First-principles data

formula; case; functional; remark; result
amorphous In-Zn oxide (In:Zn = 1:5); O atom (bonded to 1 In and 3 Zn at 2.00 to 2.08 Å), defect-free, quenched sample 6; r2SCAN with semicore states; "such values missed their lab check; a learned potential made the glass"; ¹⁷O quadrupole coupling C_Q (eQV_zz/h) -2.44 MHz
In-Ga-Zn oxide (amorphous, 3:2:1 metal atomic ratio); "O atom (bonded to 2 In and 2 Zn; 3.68 Å from the defect) at an O vacancy (charge +2; the missing O was bonded to 2 In, 1 Ga and 1 Zn; nearest metals Ga at 2.0 Å, In at 2.1 Å, Zn at 2.2 Å, In at 2.2 Å and In at 3.4 Å)"; LAK on r2SCAN geometries; "such values missed their lab check; a learned potential made the glass"; ¹⁷O quadrupole coupling C_Q (eQV_zz/h) -1.67 MHz
In-Ga-Zn oxide (amorphous, 1:4:1 metal atomic ratio); "O atom (bonded to 3 Ga; 2.81 Å from the defect) at an O vacancy with one H 2.6 Å away (charge -1; as H on metal; the missing O was bonded to 1 In and 2 Ga; the metals nearest to the vacant site are Ga at 1.4 Å, In at 1.9 Å, Ga at 2.1 Å, Zn at 3.1 Å and Ga at 3.4 Å)"; LAK on r2SCAN geometries; "such values missed their lab check; a learned potential made the glass; metals trap two of the electrons, and in HSE06 such forms are almost never as stable as charge +1"; ¹⁷O quadrupole coupling C_Q (eQV_zz/h) 3.94 MHz
amorphous In2O3; O atom (bonded to 4 In at 2.09 to 2.22 Å), defect-free, quenched sample 5; r2SCAN with semicore states; "such values missed their lab check; a learned potential made the glass"; ¹⁷O quadrupole coupling C_Q (eQV_zz/h) -0.87 MHz
amorphous indium zinc oxide with an atomic In:Zn ratio of 1:1; "O atom (bonded to 2 In and 2 Zn; 2.82 Å from the defect) at an O vacancy holding one H (charge -1; as H on metal; the missing O was bonded to 3 In; nearest metals In at 2.1 Å, In at 2.2 Å, In at 2.3 Å, Zn at 3.1 Å and Zn at 3.2 Å)"; LAK on r2SCAN geometries; "such values missed their lab check; a learned potential made the glass; it may ionize in a larger cell; metals trap two of the electrons, and in HSE06 such forms are almost never as stable as charge +1"; ¹⁷O quadrupole coupling C_Q (eQV_zz/h) 1.87 MHz
In-Ga-Zn oxide (amorphous, 1:2:1 metal atomic ratio); "O atom (bonded to 2 In and 1 Zn; 3.22 Å from the defect) at an O vacancy (charge +2; the missing O was bonded to 2 Ga and 2 Zn; nearest metals Ga at 2.1 Å, Zn at 2.2 Å, Zn at 2.5 Å, Ga at 2.6 Å and Ga at 3.4 Å)"; HSE06 on r2SCAN geometries; "such values missed their lab check; a learned potential made the glass"; ¹⁷O quadrupole coupling C_Q (eQV_zz/h) 5.36 MHz
In-Ga-Zn oxide (amorphous, 2:1:3 metal atomic ratio); O atom (bonded to 2 In and 2 Zn at 1.92 to 2.12 Å), quenched sample no. 3, free of defects; r2SCAN with semicore states; "such values missed their lab check; a learned potential made the glass"; ¹⁷O quadrupole coupling C_Q (eQV_zz/h) 3.76 MHz
amorphous gallium zinc oxide with an atomic Ga:Zn ratio of 5:1; "O atom (bonded to 3 Ga; 3.38 Å from the defect) at interstitial H (charge -1; as a hydroxyl; nearest metals Zn at 2.5 Å, Ga at 2.5 Å, Zn at 2.6 Å, Ga at 2.8 Å and Ga at 3.0 Å)"; r²SCAN; "such values missed their lab check; a learned potential made the glass; metals trap two of the electrons"; "¹⁷O quadrupole coupling C_Q (eQV_zz/h) 5.90 MHz; quadrupolar asymmetry parameter η_Q 0.13"
amorphous indium gallium oxide with an atomic In:Ga ratio of 2:1; "O atom (bonded to 1 In and 2 Ga; 3.82 Å from the defect) at an O vacancy (charge 0; the missing O was bonded to 1 In and 2 Ga; nearest metals Ga at 1.5 Å, In at 2.1 Å, Ga at 2.1 Å, In at 3.0 Å and In at 3.5 Å)"; HSE06 on r2SCAN geometries; "such values missed their lab check; a learned potential made the glass"; ¹⁷O quadrupole coupling C_Q (eQV_zz/h) 6.23 MHz
amorphous gallium zinc oxide with an atomic Ga:Zn ratio of 2:1; "O atom (bonded to 1 Ga and 2 Zn; 3.13 Å from the defect) at interstitial H (charge -1; as a hydroxyl; nearest metals Zn at 2.4 Å, Ga at 2.4 Å, Ga at 2.4 Å, Zn at 2.5 Å and Ga at 2.6 Å)"; HSE06 on r2SCAN geometries; "such values missed their lab check; a learned potential made the glass; metals trap two of the electrons; includes a lasting rearrangement of the glass"; ¹⁷O quadrupole coupling C_Q (eQV_zz/h) 3.62 MHz
amorphous In-Ga-Zn oxide (In:Ga:Zn = 1:3:2); "O atom (bonded to 1 In and 3 Ga; 1.83 Å from the defect) at an O vacancy (charge +2; the missing O was bonded to 1 In and 2 Ga; nearest metals In at 2.2 Å, Ga at 2.4 Å, Ga at 2.8 Å, Ga at 2.9 Å and Zn at 3.0 Å)"; HSE06 on r2SCAN geometries; "such values missed their lab check; a learned potential made the glass"; ¹⁷O quadrupole coupling C_Q (eQV_zz/h) 1.73 MHz
amorphous indium gallium oxide with an atomic In:Ga ratio of 1:1; "O atom (bonded to 2 In and 1 Ga; 3.00 Å from the defect) at an O vacancy with one H 3.0 Å away (charge +1; as H on metal; the missing O was bonded to 2 In and 2 Ga; the metals nearest to the vacant site are In at 2.2 Å, Ga at 2.4 Å, Ga at 2.4 Å, In at 2.8 Å and Ga at 3.4 Å)"; HSE06 on r2SCAN geometries; "such values missed their lab check; a learned potential made the glass"; ¹⁷O quadrupole coupling C_Q (eQV_zz/h) 6.25 MHz
amorphous In-Ga oxide (In:Ga = 3:1); "O atom (bonded to 3 In; 2.76 Å from the defect) at an O vacancy with one H 2.6 Å away (charge -1; as H on metal; the missing O was bonded to 3 In; the metals nearest to the vacant site are In at 1.6 Å, In at 2.2 Å, In at 2.5 Å, In at 2.8 Å and Ga at 3.0 Å)"; HSE06 on r2SCAN geometries; "such values missed their lab check; a learned potential made the glass; it may ionize in a larger cell; metals trap two of the electrons, and in HSE06 such forms are almost never as stable as charge +1"; ¹⁷O quadrupole coupling C_Q (eQV_zz/h) 5.60 MHz
In-Ga-Zn oxide (amorphous, 2:3:1 metal atomic ratio); "O atom (bonded to 1 In, 1 Ga and 1 Zn; 3.23 Å from the defect) at interstitial H (charge -1; as a hydroxyl; nearest metals Ga at 2.5 Å, In at 2.7 Å, In at 2.8 Å, In at 3.0 Å and Ga at 3.0 Å)"; r²SCAN; "such values missed their lab check; a learned potential made the glass; it may ionize in a larger cell; metals trap two of the electrons, and in HSE06 such forms are almost never as stable as charge +1"; "¹⁷O quadrupole coupling C_Q (eQV_zz/h) 4.21 MHz; quadrupolar asymmetry parameter η_Q 0.51"
a-Ga2O3; "O atom (bonded to 3 Ga; 3.48 Å from the defect) at an O vacancy (charge 0; the missing O was bonded to 3 Ga; nearest metals Ga at 1.4 Å, Ga at 1.5 Å, Ga at 2.8 Å, Ga at 3.2 Å and Ga at 3.3 Å)"; HSE06 on r2SCAN geometries; "such values missed their lab check; a learned potential made the glass"; ¹⁷O quadrupole coupling C_Q (eQV_zz/h) 4.52 MHz
In-Ga-Zn oxide (amorphous, 5:1:3 metal atomic ratio); "O atom (bonded to 2 In, 1 Ga and 1 Zn; to 3 In and 1 Zn without the defect; 1.91 Å from the defect) at an O vacancy (charge +2; the missing O was bonded to 1 In, 1 Ga and 1 Zn; nearest metals Ga at 1.8 Å, Zn at 2.1 Å, In at 2.4 Å, Zn at 3.3 Å and In at 3.4 Å)"; HSE06 on r2SCAN geometries; "such values missed their lab check; a learned potential made the glass"; ¹⁷O quadrupole coupling C_Q (eQV_zz/h) 2.46 MHz
amorphous In-Ga oxide (In:Ga = 1:2); "O atom (bonded to 2 In and 1 Ga; 2.91 Å from the defect) at interstitial H (charge +1; as a hydroxyl; nearest metals Ga at 2.5 Å, In at 2.6 Å, Ga at 2.6 Å, In at 2.7 Å and In at 2.9 Å)"; LAK on r2SCAN geometries; "such values missed their lab check; a learned potential made the glass"; ¹⁷O quadrupole coupling C_Q (eQV_zz/h) 4.18 MHz
amorphous indium zinc oxide with an atomic In:Zn ratio of 1:3; "O atom (bonded to 1 In and 3 Zn; 2.76 Å from the defect) at an O vacancy holding two H (charge +2; as one H on metal and a hydroxyl; the missing O was bonded to 3 In and 1 Zn; nearest metals Zn at 1.7 Å, In at 2.0 Å, In at 2.6 Å, In at 3.0 Å and In at 3.6 Å)"; HSE06 on r2SCAN geometries; "such values missed their lab check; a learned potential made the glass"; ¹⁷O quadrupole coupling C_Q (eQV_zz/h) 3.19 MHz
In-Ga-Zn oxide (amorphous, 5:1:6 metal atomic ratio); "O atom (bonded to 3 In; to 4 In without the defect; 2.75 Å from the defect) at an O vacancy with one H 2.7 Å away (charge -1; as H on metal; the missing O was bonded to 1 In, 1 Ga and 1 Zn; the metals nearest to the vacant site are Ga at 1.6 Å, Zn at 1.7 Å, In at 2.3 Å, Zn at 3.2 Å and Zn at 3.7 Å)"; r²SCAN; "such values missed their lab check; a learned potential made the glass; it may ionize in a larger cell; metals trap two of the electrons, and in HSE06 such forms are almost never as stable as charge +1"; "¹⁷O quadrupole coupling C_Q (eQV_zz/h) 5.29 MHz; quadrupolar asymmetry parameter η_Q 0.55"
In-Ga-Zn oxide (amorphous, 4:1:1 metal atomic ratio); "O atom (bonded to 1 In and 2 Ga; to 2 In and 2 Ga without the defect; 3.29 Å from the defect) at an O vacancy holding one H (charge -1; as H on metal; the missing O was bonded to 3 In and 1 Zn; nearest metals In at 1.9 Å, Zn at 2.2 Å, In at 2.3 Å, In at 2.5 Å and Ga at 3.2 Å)"; HSE06 on r2SCAN geometries; "such values missed their lab check; a learned potential made the glass; it may ionize in a larger cell; metals trap two of the electrons, and in HSE06 such forms are almost never as stable as charge +1"; ¹⁷O quadrupole coupling C_Q (eQV_zz/h) 5.32 MHz
amorphous gallium zinc oxide with an atomic Ga:Zn ratio of 1:2; "O atom (neighbours Ga at 1.86 Å (which has 5 O), Zn at 1.97 Å (4 O), Zn at 1.99 Å (4 O), Zn at 2.28 Å (3 O); 2.77 Å from the defect) at interstitial H (charge -1; as H on metal; nearest metals Zn at 1.6 Å, Ga at 2.9 Å, Zn at 3.0 Å, Zn at 3.2 Å and Ga at 3.4 Å)"; r²SCAN; "such values missed their lab check; a learned potential made the glass; usually not the lowest form at this charge"; "¹⁷O quadrupole coupling C_Q (eQV_zz/h) -3.76 MHz; quadrupolar asymmetry parameter η_Q 0.11"
amorphous gallium zinc oxide with an atomic Ga:Zn ratio of 1:5; "O atom (bonded to 4 Zn; 3.61 Å from the defect) at interstitial H (charge -1; as a hydroxyl; nearest metals Zn at 2.4 Å, Zn at 2.6 Å, Zn at 2.7 Å, Zn at 2.7 Å and Zn at 2.7 Å)"; LAK on r2SCAN geometries; "such values missed their lab check; a learned potential made the glass; metals trap two of the electrons, and in HSE06 such forms are almost never as stable as charge +1; includes a lasting rearrangement of the glass"; ¹⁷O quadrupole coupling C_Q (eQV_zz/h) 1.80 MHz
amorphous gallium zinc oxide with an atomic Ga:Zn ratio of 1:1; "O atom (bonded to 2 Ga and 2 Zn; 3.78 Å from the defect) at an O vacancy (charge 0; the missing O was bonded to 2 Ga and 1 Zn; nearest metals Ga at 1.2 Å, Ga at 1.6 Å, Zn at 2.1 Å, Zn at 2.8 Å and Ga at 3.2 Å)"; LAK on r2SCAN geometries; "such values missed their lab check; a learned potential made the glass"; ¹⁷O quadrupole coupling C_Q (eQV_zz/h) 2.45 MHz
amorphous indium gallium oxide with an atomic In:Ga ratio of 1:5; "O atom (bonded to 1 In and 2 Ga; 3.95 Å from the defect) at interstitial H (charge -1; as a hydroxyl; nearest metals Ga at 2.5 Å, Ga at 2.6 Å, Ga at 2.8 Å, Ga at 3.0 Å and Ga at 3.2 Å)"; r²SCAN; "such values missed their lab check; a learned potential made the glass; metals trap two of the electrons, and in HSE06 such forms are almost never as stable as charge +1; includes a lasting rearrangement of the glass"; "¹⁷O quadrupole coupling C_Q (eQV_zz/h) 5.90 MHz; quadrupolar asymmetry parameter η_Q 0.55"
amorphous indium zinc oxide with an atomic In:Zn ratio of 1:2; O atom (bonded to 4 In at 2.08 to 2.35 Å), quenched sample no. 5, free of defects; r2SCAN with semicore states; "such values missed their lab check; a learned potential made the glass"; ¹⁷O quadrupole coupling C_Q (eQV_zz/h) -2.27 MHz
amorphous indium zinc oxide with an atomic In:Zn ratio of 5:1; "O atom (bonded to 4 In and 1 Zn; 3.97 Å from the defect) at interstitial H (charge +1; as a hydroxyl; nearest metals In at 2.6 Å, In at 2.6 Å, In at 2.6 Å, In at 2.8 Å and Zn at 2.8 Å)"; LAK on r2SCAN geometries; "such values missed their lab check; a learned potential made the glass; includes a lasting rearrangement of the glass"; ¹⁷O quadrupole coupling C_Q (eQV_zz/h) 1.35 MHz
In-Ga-Zn oxide (amorphous, 2:1:2 metal atomic ratio); O atom (bonded to 2 In and 1 Zn at 1.98 to 2.14 Å), quenched sample no. 6, free of defects; r2SCAN with semicore states; "such values missed their lab check; a learned potential made the glass"; ¹⁷O quadrupole coupling C_Q (eQV_zz/h) 4.83 MHz
amorphous InGaZnO4; "O atom (bonded to 1 In, 1 Ga and 2 Zn; 3.43 Å from the defect) at an O vacancy holding one H (charge -1; as H on metal; the missing O was bonded to 2 In and 1 Zn; nearest metals In at 1.8 Å, In at 1.9 Å, Zn at 2.2 Å, Ga at 2.8 Å and Ga at 3.0 Å)"; LAK on r2SCAN geometries; "such values missed their lab check; a learned potential made the glass; the structure isn't a minimum in HSE06; it may ionize in a larger cell; metals trap two of the electrons, and in HSE06 such forms are almost never as stable as charge +1"; ¹⁷O quadrupole coupling C_Q (eQV_zz/h) -1.84 MHz
In-Ga-Zn oxide (amorphous, 10:1:1 metal atomic ratio); O atom (bonded to 4 In at 2.10 to 2.44 Å), quenched sample no. 7, free of defects; r2SCAN with semicore states; "such values missed their lab check; a learned potential made the glass"; ¹⁷O quadrupole coupling C_Q (eQV_zz/h) -1.82 MHz
In-Ga-Zn oxide (amorphous, 3:1:1 metal atomic ratio); "O atom (bonded to 2 In and 2 Ga; 2.50 Å from the defect) at an O vacancy with one H 2.1 Å away (charge -1; as H on metal; the missing O was bonded to 1 In and 3 Zn; the metals nearest to the vacant site are Zn at 1.6 Å, Zn at 1.9 Å, In at 2.0 Å, Zn at 2.7 Å and Zn at 3.3 Å)"; LAK on r2SCAN geometries; "such values missed their lab check; a learned potential made the glass; it may ionize in a larger cell; metals trap two of the electrons, and in HSE06 such forms are almost never as stable as charge +1"; ¹⁷O quadrupole coupling C_Q (eQV_zz/h) 2.11 MHz
In-Ga-Zn oxide (amorphous, 1:3:6 metal atomic ratio); O atom (bonded to 1 Ga and 2 Zn at 1.85 to 1.91 Å), quenched sample no. 6, free of defects; r2SCAN with semicore states; "such values missed their lab check; a learned potential made the glass"; ¹⁷O quadrupole coupling C_Q (eQV_zz/h) -3.19 MHz